compound & space group & functional & E_f [eV per atom] \\
\hline
CaTaNO2 & P4mm & DFT-r2SCAN & -2.6 \\
Al2PbZrO6 & R3 & RPA@r2SCAN & -2.9 \\